## H interstitial defect in a low-density amorphous InGaZnO4 network (5.53 g cm⁻³)
HSE06 (relaxed in HSE06) results
remark: a learned potential made the glass; not checked against measurements; some of its traps are shallow in r2SCAN, and may ionise in a larger cell
s.d. over sites of ΔE(hydride → OH next to two trapped electrons) for q = -1: 0.32 eV